crystal	case	functional	remark	diffusion jump length λ [Å]	maximum displacement of any glass atom between the initial and final states of the hop [Å]	migration energy E_m for that individual jump from its shallower side, computed with coarser settings [eV]	single-hop migration barrier from the deeper site (coarser settings) [eV]
amorphous TiSi2O6	one CH4 molecule, at one cell's bottleneck, in a ring of 4 Ti, 4 Si and 8 O atoms, centred 1.79 Å from the nearest atom of the undisturbed glass, closest contact H to O 2.20 Å	r2SCAN+rVV10	a learned potential made the glass; bonds of the glass change	4.9	0.4	1.20	1.48